Calculated properties

Formula  Case  Functional  Remark  Computed bandgap energy (counting any defect levels) [eV]
monoclinic HfO2, space group P21/c, doped with strontium (9.38% of cation sites) and containing 4.69% compensating oxygen vacancies  stress-free, one quasi-random Hf29Sr3O61 cell  r²SCAN+rVV10  not checked against measurements  4.06